Computed values

Compound  Symmetry  Method  Remark  Energy of mixing from Ti2CoAl2 and Ti2IrAl2 in the C2/m structure [meV/atom]
Ti4CoIrAl4  P-1  HSE06  doubtful: the cells may be in different spin or electronic states, so their differences needn't come from the stated change  -87.72